We ran hybrid DFT (HSE06) on a (110)-oriented slab of LaYAgCu (film thickness ~8 Å) and found that its D(E) averaged from about 0.2 eV below to about 0.2 eV above E<sub>F</sub> is 0.639 states/eV per atom.
We ran DFT (PBEsol) on the Nb<sub>2</sub>Ru(001) surface (space group I4/mmm) (film 9.6 angstroms in thickness) and found that its D(E) averaged from about 0.2 eV below to about 0.2 eV above E<sub>F</sub> is 1.509 states/eV per atom.
We ran TM on C substituting for P (3-fold site) in WNiP (space group P31m) (1 in 9) (remark: doubtful: it includes the strain energy of another functional's geometry) and found that its energy of substitution is 2.63 eV.
We ran hybrid DFT (HSE06) on a sheet of Fe2Ga2S5 (space group P-3m1) (1 layer) (remark: not the ground state) and found that its electron affinity is 3.24 eV.
We ran MACE-MPA-0 (machine-learned potential) on Zr<sub>3</sub>NO (space group R-3) and found that its wavenumber of the lowest-lying optical phonon at the Brillouin zone centre (negative if imaginary) is 129.6 cm-1.
When the Ta<sub>3</sub>Nb<sub>8</sub>(001) surface (space group C2/m) (film 12.4 angstroms in thickness) is calculated with HSE12, the D(E) averaged from about 0.2 eV below to about 0.2 eV above E<sub>F</sub> is 0.907 states/eV per atom.
When the neutral point defect V<sub>As</sub> (next to 2 Nb and 4 Ta) in ordered Ta<sub>0.5</sub>Nb<sub>0.5</sub>As (space group Imm2) (36-atom supercell at -2.4% (001) epitaxial strain ({001} in tetragonal indexing), pure-element chemical potentials) is calculated with MACE-MPA-0 (machine-learned potential), the defect formation energy is 3.19 eV.
We ran DFT (r2SCAN) on the point defect Fe<sub>Ni</sub> (site 1 of 2) in Ni<sub>3</sub>AgAl<sub>4</sub> (space group P4/mmm) (substitution level 1/12) and found that its cell parameter a is 2.879 Å, its c-axis lattice parameter is 12.40 Å, its ⟨d⟩ from the doped site to its 8 NNs is 2.475 Å and its ΔV<sub>atom</sub>/V<sub>atom</sub> is 0.188 %.
When I substituting for Se in Y2Ga2Se (space group R-3m) (1 in 7) is calculated with OFR2 (remark: doubtful: it includes the strain energy of another functional's geometry), the energy of substitution is 1.92 eV.
When the ordered Hf<sub>0.5</sub>Zr<sub>2.5</sub>Ru<sub>2</sub>(110) surface (space group P4/mmm) (film 9.1 angstroms in thickness) is calculated with DFT (r2SCAN), the D(E) averaged from about 0.2 eV below to about 0.2 eV above E<sub>F</sub> is 0.687 states/eV per atom.
We ran HISS on the Ba<sub>5</sub>Zn<sub>4</sub>Ga(110) surface (space group P4/mmm) (film 11.3 angstroms in thickness) and found that its WF is 2.47 eV.
We ran r²SCAN+SOC on ScRhPt2 (space group P4/mmm) and found that its D(E) averaged from about 0.4 eV below to about 0.4 eV above E<sub>F</sub> is 0.753 states/eV per atom.
When the point defect P<sub>As</sub> in tilasite (CaMgAsO<sub>4</sub>F) (substitution level 1/4) is calculated with HSE03, the calculated widest band gap in the vicinity of the Fermi level is 6.194 eV and the calculated energy separation between the highest filled and lowest empty states is 6.194 eV.
When the neutral point defect V<sub>S</sub> in Ti<sub>6</sub>CoS<sub>2</sub> (space group P31m) (pure-element reservoirs, 27-atom supercell) is calculated with PET-OMat-S (machine-learned potential), the defect formation energy is 4.29 eV.
We ran r²SCAN+rVV10 on the neutral point defect V<sub>As</sub> (site 1 of 4) in ordered In<sub>0.5</sub>Ga<sub>0.5</sub>As (space group R3) (supercell size: 32 atoms) and found that its maximum atom-resolved spin moment is 0.074 μB.
We ran hybrid DFT (HSE06) on the IrAsTe(010) surface (space group Pca2<sub>1</sub>) (film 12.3 angstroms in thickness) and found that its calculated E<sub>gap</sub> is 1.09 eV.
We ran DFT (PBEsol) on NbRu<sub>2</sub>RhAl<sub>2</sub> (space group P4mm) and found that its D(E) averaged from about 0.2 eV below to about 0.2 eV above E<sub>F</sub> is 0.498 states/eV per atom, its G<sub>Hill</sub> is 94.88 GPa, its isotropic Young's modulus in the Voigt–Reuss–Hill (VRH) scheme is 248.9 GPa, its C<sub>11</sub> is 317.5 GPa, its C<sub>12</sub> is 137.4 GPa and its C<sub>13</sub> is 188.1 GPa.
We ran PBEsol+DMFT on Mn2IrRh2PtAlGa (space group I212121) and found that its maximum dynamically screened moment of a d shell in the paramagnetic state is 3.876 μB and its max. d-shell μ<sub>inst</sub> is 3.992 μB.
We ran r²SCAN+D3(BJ)-ATM on the point defect Si<sub>P</sub> (4-fold site) in RbKAuP (space group Amm2) (substitution level 1/8) and found that its total magnetic moment per cell is 1 μB and its maximum atom-resolved spin moment is 0.192 μB.
We ran DFT (r2SCAN) on the PdAuIn(11-20) surface (space group R-3m) (film 6.6 angstroms in thickness) and found that its D(E) averaged from about 0.2 eV below to about 0.2 eV above E<sub>F</sub> is 0.315 states/eV per atom.
We ran DFT (LDA) on ordered Mg<sub>0.125</sub>Cd<sub>0.875</sub>Se<sub>0.5</sub>Te<sub>0.5</sub> (space group P3m1) (dopants far apart) (remark: doubtful: it includes the strain energy of another functional's geometry) and found that its pairwise interaction energy ΔE<sub>int</sub> (positive = repulsive) is -0.238 eV.
We ran AM05 on the neutral point defect V<sub>Ba</sub> (14-fold site) in Ba<sub>2</sub>Ca<sub>2</sub>PBiO (space group I4mm) (supercell size: 35 atoms) (remark: doubtful: the moment doesn't fit the electron count, so bands are partly filled on this k-mesh) and found that its total magnetic moment per cell is 0.820 μB and its maximum atom-resolved spin moment is 0.241 μB.
We ran MACE-MPA-0 (machine-learned potential) on ordered In<sub>0.5</sub>Ga<sub>0.5</sub>Al<sub>2</sub>NP<sub>2</sub> (space group Cm) and found that its G<sub>Hill</sub> is 44.66 GPa, its isotropic Young's modulus in the Voigt–Reuss–Hill (VRH) scheme is 116.6 GPa, its frequency of the highest optical mode at Γ in the computed cell is 602.5 cm-1, its mixing enthalpy with respect to Imm2 InAl<sub>2</sub>NP<sub>2</sub> and Imm2 GaAl<sub>2</sub>NP<sub>2</sub> is -1.496 meV atom⁻¹, its Poisson's ratio (Voigt–Reuss–Hill average) is 0.306 and its empirically estimated Vickers hardness is 6.743 GPa.
We ran hybrid DFT (HSE06) on the neutral point defect Al<sub>Ga</sub> (site 2 of 3) in Ga<sub>3</sub>Al<sub>3</sub>P<sub>5</sub>Sb (space group P3m1) (pure-element reservoirs, 36-atom supercell) (remark: doubtful: it includes the strain energy of another functional's geometry) and found that its defect formation energy is -0.13 eV.
We ran DFT (r2SCAN) on a (110)-oriented slab of IrCoAl<sub>2</sub> (thickness ~10 Å, Ge replacing the outermost Al atoms) and found that its WF is 4.90 eV.
When a neutral Ti vacancy (site 3 of 3) in Ti5Sn2 (space group C2/m) (28-atom cell, Sn-rich) is calculated with hybrid DFT (HSE06) (remark: doubtful: it includes the strain energy of another functional's geometry), the defect formation energy is 1.65 eV.
When the neutral point defect Rh<sub>i</sub> in Y<sub>6</sub>RhTe<sub>2</sub> (space group P31m) (supercell size: 27 atoms) is calculated with DFT (PBEsol), the D(E) averaged from about 0.4 eV below to about 0.4 eV above E<sub>F</sub> is 0.929 states/eV per atom.
We ran DFT (r2SCAN) on Pt substituting for Zn in stannite Cu2ZnGeSe4 (space group I-42m) (1 in 4) and found that its calculated energy separation between the highest filled and lowest empty states is 0.000 eV.
We ran PET-OMat-S (machine-learned potential) on Mg substituting for Si (site 2 of 2) in SiO2 (space group P-1) (1 in 12) and found that its energy of substitution is 6.33 eV.
When RhNbO<sub>4</sub> (space group P2/c) is calculated with hybrid DFT (HSE06), the calculated E<sub>g</sub> (direct) is 2.203 eV.
When the point defect Cl<sub>Se</sub> in ordered HgS<sub>0.5</sub>Se<sub>0.25</sub>Te<sub>0.25</sub> (space group Pmm2) (substitution level 1/4) is calculated with vdW-DF-cx (remark: doubtful: it includes the strain energy of another functional's geometry), the energy of substitution is -0.03 eV.
When an atomically thin sheet of ordered Zr<sub>0.75</sub>Ti<sub>0.25</sub>Te<sub>2</sub> (space group R-3m) (2-layer) is calculated with HSE12s (remark: doubtful), the D(E) averaged from about 0.2 eV below to about 0.2 eV above E<sub>F</sub> is 0.131 states/eV per atom.